Simulation summary

| crystal | space group | system | theory | remark | ideal strength in tension (first peak of the true stress vs. strain curve) [GPa] | normalised ideal strength σid/E |
|---|---|---|---|---|---|---|
| Ru | P6_3/mmc | tensile axis ∥ [2-1-13], all other σij = 0 | r²SCAN | this method missed its lab check; in r2SCAN an instability sets in before the peak | 32.1 | 0.061 |